Relaxed structures from a DFT study of the reaction La-O + CH3OH → La-OCH3 + H-O of one molecule with one La-O bond in amorphous La2Si2O7

They can include metastable forms, forms that only their symmetry keeps from distorting, and reference structures, such as a clean host or a free molecule. Many lattices were held, and may come from another functional. Learned potentials proposed many of the starting structures, and made any amorphous part.

A cell of the film with the gas or its products, at a minimum along the reaction's path (1 C, 4 H, 20 La, 71 O and 20 Si atoms), relaxed in r2SCAN+rVV10:
116
Lattice="11.8146 0.2902 0.0813 0.3112 12.132 0.1225 0.0809 0.1179 11.0929" pbc="T T T"
La 8.975 1.066 0.092
Si 0.43 2.463 0.143
O 6.924 2.561 0.139
O 3.982 8.543 0.292
O 6.607 8.226 0.439
La 8.525 6.825 0.624
Si 5.201 7.434 0.631
O 10.054 8.731 0.729
O 10.87 11.232 0.695
O 11.052 1.943 0.977
Si 3.562 9.981 1.039
La 3.388 3.042 1.078
O 1.018 3.526 1.206
O 4.904 10.831 1.264
O 7.876 11.583 1.42
La 0.617 5.808 1.484
Si 6.958 3.182 1.685
O 7.471 4.732 1.773
La 0.871 11.844 1.947
O 5.463 2.784 2.186
O 5.036 7.145 2.233
O 3.186 5.118 2.276
H 10.659 2.735 2.422
O 8.007 2.211 2.469
O 2.855 9.675 2.495
La 5.733 0.287 2.627
O 2.881 1.083 2.58
O 1.468 7.436 2.641
La 9.637 10.264 2.635
O 8.346 7.818 2.865
O 12.027 10.03 3.039
H 0.808 2.172 3.126
Si 4.191 6.036 3.118
O 10.72 5.98 3.241
Si 1.544 8.884 3.254
O 10.623 3.036 3.373
O 10.378 12.256 3.389
O 6.717 9.928 3.486
O 5.371 5.151 3.894
Si 2.743 0.362 4.041
C 11.898 2.772 3.961
La 7.902 5.6 3.979
Si 7.523 8.649 4.001
O 1.643 11.714 4.233
H 0.484 3.405 4.31
O 3.62 6.95 4.304
La 4.596 9.164 4.449
O 4.365 11.556 4.366
La 9.054 1.519 4.575
O 6.688 0.557 4.682
H 11.831 1.978 4.721
Si 10.928 5.977 4.846
O 6.641 7.613 4.826
O 2.001 8.929 4.82
O 8.788 9.324 4.918
O 4.55 3.099 5.22
O 2.633 1.417 5.305
Si 5.308 4.518 5.413
O 0.563 5.251 5.389
O 10.791 7.568 5.37
O 9.668 5.135 5.479
O 6.891 4.279 5.719
Si 9.675 8.521 6.032
Si 6.312 0.484 6.248
Si 3.759 2.131 6.225
La 2.406 6.798 6.255
La 0.872 10.453 6.28
O 4.495 5.359 6.514
O 10.788 12.289 6.625
O 4.862 1.038 6.772
O 4.569 9.159 6.789
O 7.654 1.162 6.869
O 10.291 2.684 6.885
O 8.69 7.58 6.903
O 6.59 11.031 6.924
O 10.384 9.564 7.014
La 0.606 3.573 7.186
O 3.004 2.743 7.504
O 1.199 8.342 7.469
Si 10.818 1.315 7.628
La 8.391 3.972 7.612
Si 5.614 9.912 7.734
O 0.573 1.259 7.826
O 2.249 10.974 7.995
La 8.984 11.334 7.963
O 1.277 5.538 8.174
O 7.093 6.11 8.315
Si 7.789 7.551 8.278
O 6.836 8.915 8.318
O 10.45 5.181 8.38
O 6.397 3.143 8.729
O 3.352 6.877 8.712
La 11.226 7.563 8.728
O 9.955 0.89 8.926
La 5.023 5.092 8.877
La 2.774 0.632 8.992
O 4.962 10.601 9.048
La 2.455 9.138 9.307
Si 2.214 5.947 9.46
O 8.86 7.715 9.478
O 7.006 0.64 9.671
O 11.688 9.675 9.766
Si 6.206 2.042 9.905
Si 10.432 4.561 9.896
O 9.149 3.62 9.995
O 11.809 3.629 9.953
O 9.156 10.6 10.113
O 2.902 4.687 10.177
O 4.639 1.867 10.302
O 1.286 6.94 10.354
Si 10.553 10.083 10.82
La 6.781 10.572 10.797
O 1.711 1.552 10.903
O 5.31 6.216 10.879
O 10.582 5.777 10.967
O 2.535 10.806 11.197

A cell of the film with the gas or its products, at a minimum along the reaction's path (1 C, 4 H, 20 La, 71 O and 20 Si atoms), relaxed in r2SCAN+rVV10:
116
Lattice="11.8146 0.2902 0.0813 0.3112 12.132 0.1225 0.0809 0.1179 11.0929" pbc="T T T"
La 9.007 1.091 0.102
Si 0.459 2.443 0.102
O 6.945 2.578 0.136
O 4.002 8.515 0.26
O 6.636 8.261 0.455
La 8.516 6.804 0.61
Si 5.244 7.438 0.607
O 10.047 8.701 0.719
O 10.841 11.198 0.68
O 11.119 1.822 0.827
Si 3.549 9.928 1.041
La 3.391 3.026 1.057
O 1 3.503 1.2
O 4.878 10.79 1.296
La 0.677 5.793 1.429
O 7.87 11.598 1.413
Si 6.956 3.193 1.682
O 7.462 4.745 1.782
La 0.84 11.837 1.925
O 5.458 2.798 2.17
O 3.158 5.158 2.22
O 5.066 7.115 2.204
O 7.996 2.231 2.483
O 2.83 9.522 2.467
La 5.723 0.293 2.617
O 2.918 1.101 2.588
La 9.622 10.264 2.613
O 1.273 7.344 2.831
O 8.365 7.791 2.889
O 12.014 10.026 3.028
H 0.76 2.131 3.071
Si 4.174 6.043 3.084
H 10.693 4.128 3.312
O 10.751 5.688 3.258
Si 1.494 8.84 3.283
O 10.396 12.26 3.338
O 6.712 9.916 3.444
O 10.684 3.154 3.605
C 0.172 2.471 3.926
O 5.317 5.134 3.884
Si 2.749 0.346 4.025
La 7.796 5.615 4.006
Si 7.522 8.655 3.99
O 1.654 11.692 4.189
H 0.726 3.322 4.344
O 3.6 6.968 4.258
O 4.371 11.539 4.346
La 4.587 9.168 4.427
La 9.083 1.53 4.525
O 6.702 0.55 4.658
H 0.107 1.662 4.664
O 6.627 7.631 4.825
O 1.996 8.945 4.834
Si 10.876 5.941 4.872
O 8.758 9.364 4.912
O 4.476 3.074 5.17
O 10.72 7.573 5.189
O 2.624 1.338 5.34
Si 5.242 4.482 5.397
O 0.484 5.25 5.479
O 9.568 5.186 5.51
O 6.819 4.244 5.723
Si 9.69 8.538 5.971
Si 6.345 0.484 6.228
Si 3.754 2.093 6.216
La 2.372 6.799 6.22
La 0.894 10.485 6.274
O 4.423 5.329 6.486
O 10.804 12.301 6.604
O 4.899 1.044 6.754
O 7.687 1.163 6.842
O 4.584 9.176 6.768
O 10.322 2.697 6.89
O 8.741 7.613 6.894
O 10.445 9.566 6.933
O 6.618 11.035 6.913
La 0.641 3.554 7.24
O 3.026 2.711 7.507
O 1.2 8.336 7.457
Si 10.828 1.314 7.622
La 8.401 3.956 7.59
Si 5.635 9.916 7.715
O 0.583 1.235 7.841
La 9.011 11.323 7.941
O 2.275 10.97 7.989
O 1.291 5.552 8.185
O 7.099 6.109 8.218
Si 7.803 7.547 8.243
O 6.847 8.907 8.294
O 10.458 5.188 8.369
O 6.404 3.152 8.73
O 3.376 6.892 8.688
La 11.227 7.558 8.715
La 5.046 5.109 8.839
O 9.95 0.879 8.908
La 2.828 0.617 8.984
O 4.983 10.61 9.029
La 2.467 9.139 9.285
Si 2.244 5.97 9.45
O 8.851 7.668 9.465
O 7.038 0.651 9.66
O 11.672 9.661 9.746
Si 6.233 2.047 9.905
O 11.838 3.653 9.931
Si 10.449 4.57 9.886
O 9.167 3.628 9.989
O 9.135 10.55 10.084
O 2.934 4.72 10.182
O 4.673 1.842 10.314
O 1.324 6.966 10.353
O 5.413 6.236 10.831
Si 10.532 10.053 10.803
La 6.776 10.601 10.796
O 1.81 1.616 10.851
O 10.605 5.786 10.957
O 2.527 10.77 11.205

A cell of the film after the reaction (1 C, 4 H, 20 La, 71 O and 20 Si atoms), relaxed in r2SCAN+rVV10:
116
Lattice="11.8146 0.2902 0.0813 0.3112 12.132 0.1225 0.0809 0.1179 11.0929" pbc="T T T"
Si 0.499 2.417 0.121
O 3.998 8.537 0.307
O 6.636 8.31 0.487
La 8.501 6.831 0.595
Si 5.251 7.471 0.653
O 10.883 11.183 0.721
O 10.063 8.695 0.759
O 11.12 1.838 0.85
Si 3.545 9.972 1.048
La 3.426 2.997 1.068
O 1.064 3.465 1.222
O 4.886 10.828 1.268
O 7.825 11.628 1.415
Si 6.972 3.215 1.526
La 0.661 5.765 1.509
O 7.53 4.719 1.718
La 0.83 11.852 1.997
O 5.574 2.709 2.149
O 8.146 2.223 2.192
O 5.071 7.156 2.245
O 3.291 5.074 2.264
O 2.854 9.679 2.508
La 5.681 0.228 2.646
O 2.954 1.068 2.586
H 8.947 2.722 2.608
O 1.484 7.438 2.616
La 9.592 10.252 2.623
H 11.606 3.188 2.861
O 8.385 7.706 2.892
Si 4.285 5.994 3.122
O 12.031 10.027 3.126
O 10.814 5.983 3.347
Si 1.557 8.869 3.27
O 10.344 12.232 3.36
O 6.786 9.855 3.459
O 9.719 3.297 3.726
C 11.112 3.084 3.827
O 5.494 5.137 3.878
La 8.221 5.442 3.964
Si 7.56 8.558 4.015
Si 2.753 0.394 4.062
H 11.362 2.063 4.2
O 3.669 6.888 4.303
O 1.612 11.824 4.274
La 4.646 9.108 4.431
O 4.327 11.517 4.409
H 11.58 3.782 4.526
O 6.667 0.531 4.688
La 9.07 1.313 4.793
O 2.072 8.907 4.821
Si 11.097 6.076 4.941
O 6.665 7.593 4.891
O 8.841 9.284 4.894
O 2.709 1.508 5.275
O 4.718 3.11 5.277
Si 5.473 4.543 5.412
O 0.74 5.325 5.426
O 10.954 7.677 5.401
O 7.061 4.278 5.687
O 9.865 5.299 5.679
Si 9.751 8.548 6.028
Si 3.835 2.173 6.23
Si 6.286 0.398 6.253
La 2.572 6.81 6.319
La 0.908 10.411 6.256
O 4.686 5.387 6.535
O 10.828 12.277 6.623
O 4.861 1.001 6.793
O 4.551 9.048 6.8
O 7.653 1.014 6.886
O 10.308 2.655 6.918
O 8.783 7.604 6.915
O 6.548 10.941 6.881
O 10.426 9.611 7.012
La 0.647 3.589 7.168
O 3.058 2.789 7.493
O 1.247 8.323 7.488
Si 10.876 1.291 7.636
La 8.489 4.048 7.619
Si 5.601 9.828 7.722
O 0.625 1.271 7.818
O 2.255 10.961 7.981
La 9.006 11.27 8.01
O 1.384 5.508 8.185
O 7.2 6.1 8.339
Si 7.861 7.557 8.273
O 6.854 8.874 8.31
O 10.524 5.197 8.448
O 6.429 3.126 8.604
La 11.29 7.544 8.706
O 3.423 6.876 8.772
La 2.813 0.637 8.941
O 10.034 0.805 8.923
La 5.105 5.103 8.903
O 4.953 10.539 9.027
La 2.471 9.145 9.323
Si 2.279 5.929 9.494
O 8.922 7.757 9.475
O 7.054 0.636 9.613
Si 6.237 2.038 9.793
O 11.682 9.641 9.775
Si 10.5 4.535 9.947
O 9.241 3.552 9.98
O 11.905 3.65 9.959
O 4.684 1.838 10.22
O 2.995 4.692 10.226
O 9.156 10.592 10.172
O 1.311 6.897 10.373
Si 10.562 10.039 10.846
La 6.753 10.617 10.79
O 1.829 1.572 10.865
O 5.468 6.264 10.886
La 9.114 1.142 11.117
O 7.005 2.759 11.088
O 10.582 5.716 11.06
O 2.521 10.784 11.2

A cell of the film with the gas or its products, at a minimum along the reaction's path (1 C, 4 H, 20 La, 71 O and 20 Si atoms), relaxed in r2SCAN+rVV10:
116
Lattice="11.8146 0.2902 0.0813 0.3112 12.132 0.1225 0.0809 0.1179 11.0929" pbc="T T T"
O 7.085 2.517 0.223
O 3.923 8.626 0.219
O 6.557 8.307 0.283
La 8.488 6.895 0.478
Si 5.156 7.52 0.524
O 11.19 1.896 0.708
O 10.897 11.235 0.656
O 10.007 8.793 0.753
La 3.424 3.126 0.951
O 1.044 3.606 1.021
Si 3.528 10.065 0.966
O 4.89 10.867 1.234
La 0.592 5.863 1.379
O 7.856 11.754 1.393
O 7.313 4.948 1.509
Si 6.973 3.357 1.662
La 0.864 11.921 1.832
O 5.492 2.853 2.108
O 5.012 7.239 2.132
O 3.17 5.203 2.154
O 2.763 9.787 2.401
O 2.97 1.138 2.503
La 5.677 0.373 2.566
O 1.322 7.561 2.554
La 9.566 10.45 2.615
O 8.31 7.704 2.737
O 8.069 2.872 2.783
H 0.978 2.12 2.905
H 11.155 3.127 2.929
Si 4.186 6.105 3.002
O 10.022 0.37 3.098
O 10.688 5.879 3.14
O 11.973 10.192 3.114
Si 1.48 8.988 3.2
O 6.788 9.908 3.345
C 0.241 2.699 3.457
H 0.706 3.662 3.663
O 5.365 5.222 3.783
La 7.946 5.496 3.799
Si 7.532 8.583 3.859
Si 2.777 0.454 3.974
O 3.575 7.007 4.178
O 1.583 11.973 4.212
La 4.628 9.177 4.343
O 4.331 11.564 4.294
O 6.773 0.616 4.569
H 0.415 1.156 4.647
La 9.193 1.741 4.585
Si 10.945 5.851 4.739
O 6.617 7.614 4.721
O 2.018 9.013 4.742
O 11.751 2.333 4.783
O 8.837 9.226 4.751
O 2.749 1.508 5.231
O 4.63 3.202 5.176
O 0.613 5.18 5.228
Si 5.322 4.657 5.331
O 9.744 4.889 5.326
O 10.771 7.413 5.335
O 6.891 4.459 5.699
Si 9.68 8.454 5.91
Si 6.417 0.55 6.14
La 2.362 6.818 6.133
Si 3.861 2.209 6.169
La 0.897 10.478 6.238
O 4.469 5.491 6.405
O 10.812 12.313 6.557
O 4.974 1.111 6.679
O 4.639 9.264 6.672
O 7.756 1.223 6.774
O 8.664 7.554 6.796
O 6.681 11.102 6.821
O 10.385 9.534 6.861
La 0.619 3.512 7.012
O 10.268 2.681 7.058
O 1.184 8.379 7.378
O 3.091 2.773 7.457
Si 10.88 1.279 7.617
La 8.383 4.018 7.574
Si 5.675 10.006 7.629
O 0.651 1.214 7.711
La 9.032 11.309 7.899
O 1.269 5.525 8.019
O 2.291 10.958 7.95
Si 7.819 7.63 8.203
O 6.885 8.999 8.213
O 10.406 5.24 8.285
O 7.132 6.195 8.37
O 3.308 6.916 8.582
La 11.221 7.559 8.602
O 6.439 3.248 8.824
La 5.033 5.191 8.763
La 2.89 0.632 8.896
O 10.108 0.724 8.916
O 5.045 10.723 8.941
Si 2.198 5.933 9.311
La 2.401 9.138 9.264
O 8.926 7.868 9.357
O 7.132 0.723 9.593
O 11.649 9.647 9.732
O 11.868 3.692 9.776
Si 10.461 4.581 9.785
Si 6.315 2.089 9.95
O 9.221 3.58 9.903
O 2.935 4.69 10.01
O 9.142 10.645 10.099
O 1.267 6.904 10.232
O 4.772 1.819 10.369
O 1.873 1.684 10.732
O 5.186 6.31 10.769
Si 10.53 10.085 10.798
La 6.781 10.695 10.754
O 10.567 5.789 10.87
Si 0.602 2.634 11.042
La 9.186 1.213 11.056
O 2.542 10.912 11.092

A cell of the film after the reaction (1 C, 4 H, 20 La, 71 O and 20 Si atoms), relaxed in r2SCAN+rVV10:
116
Lattice="11.8146 0.2902 0.0813 0.3112 12.132 0.1225 0.0809 0.1179 11.0929" pbc="T T T"
O 7.045 2.574 0.174
O 4.044 8.545 0.181
O 6.665 8.188 0.273
Si 5.256 7.417 0.512
La 8.646 6.869 0.6
O 10.912 11.272 0.645
O 11.221 1.876 0.732
O 10.143 8.781 0.708
La 3.468 3.126 0.988
O 1.096 3.586 1.022
Si 3.646 9.961 0.959
O 4.977 10.809 1.236
La 0.663 5.844 1.381
O 8.014 11.639 1.443
La 1.086 11.908 1.622
Si 7.046 3.276 1.693
O 7.464 4.861 1.7
O 5.115 7.178 2.127
O 5.548 2.841 2.159
O 3.184 5.229 2.17
O 2.88 9.64 2.384
O 2.952 1.145 2.456
La 5.767 0.339 2.615
O 8.166 2.468 2.567
La 9.729 10.309 2.58
O 1.311 7.482 2.688
O 8.357 8.022 2.794
H 11.093 3.252 2.881
O 12.07 10.175 2.929
O 10.597 5.962 3.048
Si 4.207 6.129 3.014
H 0.693 1.932 3.093
Si 1.534 8.961 3.187
O 10.259 0.287 3.409
H 0.751 3.623 3.542
O 6.67 10.062 3.482
C 11.905 3.035 3.597
O 5.355 5.221 3.807
Si 2.714 0.451 3.92
La 7.825 5.74 3.908
Si 7.518 8.799 3.954
O 1.586 11.844 4.049
H 11.438 12.33 3.982
O 3.624 7.066 4.176
O 4.312 11.614 4.284
La 4.581 9.258 4.45
O 6.728 0.694 4.625
La 9.212 1.944 4.727
Si 10.861 5.979 4.652
O 6.649 7.725 4.753
O 2.002 9.06 4.751
O 11.43 2.714 4.874
O 8.769 9.456 4.896
O 4.559 3.135 5.089
O 2.636 1.469 5.211
O 0.517 5.333 5.177
O 10.653 7.574 5.156
Si 5.288 4.562 5.314
O 9.636 5.075 5.302
O 6.869 4.356 5.656
Si 9.667 8.569 5.944
Si 3.775 2.181 6.114
La 2.33 6.813 6.096
Si 6.374 0.597 6.185
La 0.924 10.57 6.267
O 4.438 5.4 6.383
O 10.777 12.36 6.608
O 4.898 1.119 6.694
O 7.705 1.274 6.831
La 0.547 3.51 6.843
O 8.704 7.631 6.85
O 4.647 9.257 6.792
O 10.444 9.576 6.914
O 6.649 11.142 6.86
O 10.194 2.709 7.14
O 3.027 2.791 7.393
O 1.231 8.403 7.362
La 8.364 4.114 7.623
O 0.621 1.238 7.744
Si 10.85 1.314 7.681
Si 5.701 10.031 7.705
O 2.362 10.999 7.922
La 9.01 11.361 7.899
O 1.252 5.526 7.985
Si 7.824 7.637 8.246
O 10.428 5.271 8.287
O 7.052 6.237 8.265
O 6.948 9.055 8.279
O 3.327 6.874 8.549
La 11.255 7.596 8.636
La 4.999 5.124 8.748
O 6.461 3.217 8.771
La 2.911 0.7 8.862
O 10.077 0.754 8.978
O 5.076 10.727 9.025
La 2.533 9.129 9.191
Si 2.191 5.912 9.276
O 8.917 7.732 9.43
O 7.104 0.693 9.661
O 11.768 9.704 9.726
O 11.876 3.675 9.788
Si 10.505 4.605 9.782
Si 6.305 2.092 9.929
O 9.219 3.666 9.945
O 2.919 4.676 9.998
O 9.204 10.564 10.048
O 1.308 6.914 10.216
O 4.74 1.897 10.312
O 1.866 1.628 10.752
O 5.25 6.187 10.789
Si 10.618 10.117 10.761
La 6.879 10.613 10.793
O 10.66 5.813 10.868
La 9.173 1.275 11.133
Si 0.618 2.628 11.051
O 2.646 10.823 11.102

A cell of the film with the gas or its products, at a minimum along the reaction's path (1 C, 4 H, 20 La, 71 O and 20 Si atoms), relaxed in r2SCAN+rVV10:
116
Lattice="11.6534 -0.298 -0.0912 -0.302 11.5676 0.1782 -0.0929 0.1776 11.7196" pbc="T T T"
O 4.83 3.34 0.152
O 0.913 5.017 0.212
O 10.753 2.681 0.261
La 8.276 2.149 0.708
La 8.676 8.941 0.655
La 0.253 0.581 0.901
O 1.602 2.561 0.919
Si 0.42 3.681 0.982
O 10.545 6.136 1.056
La 2.944 7.3 1.293
O 9.537 -0.172 1.4
O 3.811 10.946 1.416
O 5.206 7.925 1.472
Si 5.394 2.864 1.57
O 6.178 1.46 1.712
O 6.56 3.982 1.877
O 7.476 6.751 1.913
O 3.67 5.465 2.399
Si 6.412 7.892 2.529
O 10.265 8.307 2.531
O 0.122 4.046 2.571
Si 10.747 6.742 2.556
O 7.262 9.296 2.585
O 9.102 3.263 2.748
O 4.322 2.896 2.831
Si 3.036 10.63 2.792
O 1.55 11.412 2.776
O 10.935 1.336 2.899
O 2.665 9.076 2.941
Si 9.752 0.12 2.998
O 0.677 7.079 3.105
Si 10.568 2.916 3.269
Si 4.036 4.429 3.546
La 7.659 5.042 3.625
O 9.935 5.919 3.687
O 8.51 0.657 3.841
O 10.267 10.526 3.892
La 6.098 0.954 4.146
O 6.321 7.469 4.115
La 0.558 9.469 4.067
O 3.768 11.266 4.067
La 2.27 1.666 4.201
O 2.711 4.025 4.432
O 5.278 4.748 4.515
La 8.639 8.786 4.552
O 10.965 3.052 4.808
La 0.733 5.321 4.851
O 4.029 1.67 5.566
O 6.996 2.466 5.61
O 10.753 8.379 5.555
O 1.24 11.326 5.697
O 8.549 4.4 5.913
O 8.257 6.986 6.154
O 8.36 10.314 6.22
O 5.876 10.955 6.235
La 9.39 1.308 6.317
O 1.273 7.571 6.34
O 3.502 6.166 6.378
La 5.75 7.003 6.411
O 10.718 5.958 6.513
Si 9.093 5.717 6.697
Si 11.356 7.478 6.715
O 3.68 8.701 6.736
Si 7.325 3.548 6.775
La 3.939 3.739 6.787
O 1.456 4.361 6.809
La 3.59 11.054 6.822
O 10.996 -0.129 7.031
Si 0.914 0.216 6.985
O 1.394 1.832 7.054
O 6.168 4.612 7.112
Si 2.761 7.423 7.057
Si 7.077 10.398 7.182
O 10.753 2.846 7.503
Si 0.707 3.245 7.687
O 8.106 2.776 7.936
O 6.779 8.98 7.923
O 7.856 -0.009 8.105
O 11.136 8.049 8.165
O 1.495 10.921 8.228
O 8.791 5.553 8.257
O 4.245 2.053 8.593
O 5.153 6.95 8.746
O 2.546 7.224 8.687
H 11.232 1.217 8.864
O 4.746 11.013 8.919
O 3.638 4.772 9.063
La 8.9 7.756 9.134
O 1.022 3.479 9.252
Si 4.938 0.891 9.446
Si 3.791 6.329 9.393
La 9.708 3.738 9.545
H 1.111 0.858 9.577
Si 7.726 0.304 9.718
C 0.097 1.162 9.837
La 0.635 9.439 10.012
O 6.413 1.241 10.056
La 5.441 8.939 10.084
O 10.586 5.908 10.191
H 10.058 0.163 10.267
O 8.986 1.157 10.272
O 10.725 11.319 10.447
H 0.11 2.005 10.539
La 2.889 3.159 10.524
O 3.871 0.73 10.707
O 10.109 8.78 10.726
O 7.282 10.455 10.676
O 7.334 7.652 10.841
O 3.973 6.613 10.977
O 3.313 9.531 11.023
O 7.937 4.106 11.093
Si -0.191 6.5 11.574
O 0.89 7.702 11.566
La 6.352 5.668 11.686
Si 3.028 10.966 11.677
O 1.419 11.07 11.723

A cell of the film with the gas or its products, at a minimum along the reaction's path (1 C, 4 H, 20 La, 71 O and 20 Si atoms), relaxed in r2SCAN+rVV10:
116
Lattice="11.6534 -0.298 -0.0912 -0.302 11.5676 0.1782 -0.0929 0.1776 11.7196" pbc="T T T"
O 1.012 4.964 0.099
O 10.708 2.875 0.154
La 6.386 5.609 0.227
O 4.846 3.421 0.295
O 1.546 2.462 0.669
La 8.261 2.208 0.858
Si 0.474 3.645 0.897
La 8.866 9.002 0.881
O 9.799 -0.076 1.06
O 10.65 5.952 1.185
O 3.746 10.922 1.347
La 2.963 7.385 1.447
O 5.274 8.16 1.425
Si 5.424 2.905 1.698
O 6.133 1.47 1.791
O 6.655 3.96 2.006
O 7.353 6.835 2.237
O 3.886 5.552 2.355
O 0.341 4.003 2.501
Si 6.352 8.117 2.643
Si 9.943 0.188 2.672
Si 10.89 6.557 2.692
O 10.223 8.042 2.703
O 7.324 9.456 2.657
O 11.102 1.365 2.815
O 9.287 3.332 2.77
Si 3.082 10.673 2.802
O 1.61 11.398 2.784
O 4.365 3.035 2.949
O 2.767 9.11 3.056
Si 10.772 2.94 3.219
O 0.823 7.049 3.19
O 8.574 0.778 3.274
Si 4.125 4.594 3.612
O 10.15 10.431 3.567
La 7.826 5.036 3.723
O 10.252 5.612 3.829
La 0.517 9.528 3.909
O 3.929 11.411 3.946
La 2.392 1.731 3.957
La 6.338 0.747 4.171
O 5.986 7.987 4.221
O 2.776 4.224 4.486
O 5.35 5.009 4.561
La 8.556 9.104 4.741
O 11.163 3.037 4.782
La 0.807 5.344 5.152
O 1.448 11.317 5.444
O 7.038 2.569 5.505
O 3.966 1.766 5.598
O 10.703 8.589 5.631
O 8.163 6.852 5.713
O 8.026 11.104 5.927
O 8.65 4.37 6.028
O 10.955 -0.034 6.072
La 9.478 1.685 6.084
La 5.675 7.138 6.351
O 5.647 10.883 6.362
Si 0.827 0.211 6.512
O 3.387 6.256 6.465
O 1.192 7.65 6.454
Si 9.017 5.842 6.643
O 10.639 6.114 6.559
O 3.583 8.836 6.749
Si 7.271 3.598 6.757
La 3.921 3.784 6.832
Si 11.279 7.634 6.766
O 1.337 1.723 6.937
La 3.511 11.243 6.908
O 6.146 4.684 7.079
Si 2.704 7.563 7.123
Si 7.037 10.634 7.149
O 1.455 4.224 7.245
O 7.313 9.072 7.517
O 10.751 2.731 7.737
Si 0.712 2.94 7.904
O 1.112 10.819 7.908
O 7.984 2.83 7.954
H 9.948 10.259 7.95
O 7.616 0.089 8.216
O 8.62 5.85 8.193
O 11.034 8.126 8.244
H 9.828 0.318 8.331
O 4.272 2.09 8.615
H 0.371 11.216 8.722
O 5.169 7.315 8.804
O 2.534 7.372 8.775
C 9.893 10.914 8.823
O 3.745 4.984 9.121
O 4.634 11.013 9.082
La 8.863 7.901 9.333
Si 3.871 6.552 9.44
O 11.156 11.088 9.425
Si 4.872 0.923 9.546
O 1.035 2.613 9.471
La 9.407 3.89 9.567
H 9.215 10.52 9.582
Si 7.689 0.418 9.834
La 0.78 9.208 10.096
O 6.32 1.256 10.232
O 8.918 1.371 10.327
O 10.585 5.981 10.261
La 5.416 9.088 10.518
La 2.971 3.345 10.579
O 3.717 0.845 10.741
O 7.348 10.545 10.783
O 10.23 8.908 10.901
O 4.033 6.805 11.042
O 3.134 9.616 11.032
O 7.377 7.737 11.089
La 11.426 0.825 11.222
O 7.84 4.243 11.201
O 1.218 11.149 11.646
Si -0.159 6.428 11.653
Si 2.823 11.076 11.681
O 0.901 7.649 11.756

A cell of the film with the gas or its products, at a minimum along the reaction's path (1 C, 4 H, 20 La, 71 O and 20 Si atoms), relaxed in r2SCAN+rVV10:
116
Lattice="11.6534 -0.298 -0.0912 -0.302 11.5676 0.1782 -0.0929 0.1776 11.7196" pbc="T T T"
O 4.77 3.379 0.142
O 10.724 2.724 0.246
O 0.877 5.053 0.208
La 0.178 0.551 0.731
La 8.255 2.179 0.698
O 1.574 2.558 0.844
La 8.534 8.966 0.755
Si 0.411 3.687 0.952
O 10.515 6.177 1.088
La 2.906 7.309 1.319
O 3.886 10.903 1.442
Si 5.349 2.888 1.549
O 5.144 7.924 1.607
O 9.211 11.317 1.582
O 6.131 1.484 1.686
O 6.522 4 1.857
O 7.445 6.789 1.921
O 3.581 5.467 2.408
O 10.231 8.354 2.541
O 0.145 4.039 2.554
Si 10.71 6.787 2.586
Si 6.381 7.882 2.615
O 9.119 3.302 2.722
O 7.203 9.308 2.673
O 1.561 11.435 2.731
O 10.919 1.33 2.814
O 4.286 2.922 2.821
Si 3.035 10.636 2.787
Si 9.748 0.116 2.98
O 2.639 9.088 2.959
O 0.635 7.107 3.143
Si 10.578 2.902 3.225
Si 3.999 4.449 3.551
La 7.642 5.015 3.609
O 9.876 5.995 3.726
O 8.501 0.695 3.793
O 10.242 10.558 3.951
La 6.101 0.976 4.113
La 2.272 1.685 4.128
La 0.542 9.525 4.057
O 3.77 11.272 4.065
O 6.384 7.429 4.193
O 2.689 4.041 4.46
O 5.248 4.788 4.496
La 8.663 8.779 4.612
O 10.968 3.023 4.77
La 0.705 5.321 4.868
O 4.035 1.705 5.535
O 7.022 2.573 5.475
O 10.791 8.417 5.59
O 1.28 11.385 5.653
O 8.535 4.495 5.891
O 8.362 10.336 6.226
La 9.395 1.309 6.266
O 5.925 11.07 6.287
O 3.515 6.181 6.428
O 8.314 7.092 6.354
O 1.299 7.604 6.383
O 10.741 5.994 6.546
La 5.767 6.987 6.455
Si 7.325 3.576 6.716
Si 9.12 5.746 6.735
La 3.906 3.743 6.788
O 1.432 4.385 6.842
Si 11.383 7.518 6.757
O 3.731 8.719 6.757
La 3.619 11.096 6.779
O 11.021 -0.118 6.917
Si 0.939 0.25 6.941
O 1.409 1.862 7.085
O 6.154 4.611 7.098
Si 2.789 7.458 7.08
Si 7.107 10.448 7.221
O 10.728 2.859 7.462
Si 0.674 3.258 7.704
O 8.094 2.76 7.849
O 6.78 9.019 7.937
O 7.955 -0.009 8.161
O 11.155 8.075 8.216
O 1.525 10.922 8.158
O 8.811 5.493 8.282
O 4.232 2.05 8.582
O 2.583 7.295 8.722
H 11.111 0.996 8.782
O 5.188 6.928 8.798
O 4.75 11.028 8.899
O 3.591 4.798 9.089
La 8.887 7.667 9.123
O 0.92 3.491 9.285
Si 4.968 0.907 9.431
Si 3.796 6.346 9.43
H 1.104 0.994 9.487
La 9.707 3.671 9.552
Si 7.808 0.373 9.765
C 0.035 1.025 9.752
O 6.436 1.267 10.016
La 5.473 8.988 10.037
La 0.88 9.454 9.964
O 10.506 5.981 10.234
O 8.96 1.335 10.338
H -0.104 1.885 10.436
H 10.084 9.861 10.447
O 10.97 11.089 10.377
La 2.85 3.122 10.495
O 3.949 0.746 10.733
O 10.089 8.904 10.745
O 7.323 10.524 10.736
O 7.345 7.69 10.84
O 3.964 6.649 11.01
O 3.361 9.56 10.996
O 7.906 4.158 11.089
Si -0.229 6.531 11.599
O 0.839 7.747 11.579
La 6.33 5.68 11.672
Si 3.107 10.987 11.701
O 1.51 11.078 11.752
